DFT results

## Fm-3m K2PtCl6(110) on F-43m InSb(110)
r2SCAN+rVV10 with HSE06 band edges results
valence offset (film less substrate): -2.97 eV
conduction offset (film less substrate): -0.260 eV

## cubic BeTe (110)/cubic GaP (110) heterointerface
r2SCAN+rVV10 with HSE06 band edges results
valence offset (film less substrate): 0.341 eV
conduction offset (film less substrate): 0.512 eV

## cubic AlAs (110)/orthorhombic ZrGeTe4 (010) heterointerface
r2SCAN+rVV10 with HSE06 band edges results
valence offset (film less substrate): -0.307 eV
conduction offset (film less substrate): 1.03 eV

## trigonal SrMg2Sb2 (0001)/tetragonal LaSF (001) heterointerface
r2SCAN+rVV10 with HSE06 band edges results
valence offset (film less substrate): 2.50 eV
conduction offset (film less substrate): 1.44 eV

## SiO2 (001) [I-42d]/cubic RuSi (100) heterointerface
r2SCAN+rVV10 with HSE06 band edges results
valence offset (film less substrate): -3.37 eV
conduction offset (film less substrate): 3.76 eV

## tetragonal BaTe2 (112)/cubic VFeSb (110) heterointerface
r2SCAN+rVV10 with HSE06 band edges results
valence offset (film less substrate): 0.378 eV
conduction offset (film less substrate): 0.0129 eV

## monoclinic GdNbO4 (110)/tetragonal CuGaS2 (101) heterointerface
r2SCAN+rVV10 with HSE06 band edges results
remark: 4f levels left out
valence offset (film less substrate): -2.46 eV
conduction offset (film less substrate): 0.546 eV

## tetragonal BiOI (001)/tetragonal Ba2ZrO4 (001) heterointerface
r2SCAN+rVV10 with HSE06 band edges results
valence offset (film less substrate): -1.16 eV
conduction offset (film less substrate): -3.75 eV

## cubic AlSb (111)B/hexagonal WS2 (0001) heterointerface
r2SCAN+rVV10 with HSE06 band edges results
valence offset (film less substrate): 1.07 eV
conduction offset (film less substrate): 1.12 eV

## tetragonal AgInS2 (110)/cubic Rb2Se (110) heterointerface
r2SCAN+rVV10 with HSE06 band edges results
valence offset (film less substrate): 0.0598 eV
conduction offset (film less substrate): -1.12 eV

## cubic K2PtCl6 (110)/cubic RbBr (110) heterointerface, fit 2
r2SCAN+rVV10 with HSE06 band edges results
valence offset (film less substrate): -1.08 eV
conduction offset (film less substrate): -3.52 eV

## orthorhombic Na3AgO2 (001)/cubic Si (100) heterointerface
r2SCAN+rVV10 with HSE06 band edges results
valence offset (film less substrate): -0.731 eV
conduction offset (film less substrate): 0.448 eV

## Fm-3m CaS(100) on R-3m NaInSe2(10-14)
r2SCAN+rVV10 with HSE06 band edges results
valence offset (film less substrate): -0.748 eV
conduction offset (film less substrate): 0.866 eV

## I222 Ag2BaSnSe4(100) on Cmcm AgCuS(110)
r2SCAN+rVV10 with HSE06 band edges results
valence offset (film less substrate): 0.0839 eV
conduction offset (film less substrate): -0.172 eV

## tetragonal Ba2HfS4 (001)/cubic SrSe (100) heterointerface
r2SCAN+rVV10 with HSE06 band edges results
valence offset (film less substrate): -0.369 eV
conduction offset (film less substrate): -1.69 eV

## tetragonal AlGaAs2 (100) [zincblende (110)]/orthorhombic Ca2SnO4 (010) heterointerface, fit 3
r2SCAN+rVV10 with HSE06 band edges results
valence offset (film less substrate): 2.55 eV
conduction offset (film less substrate): -0.174 eV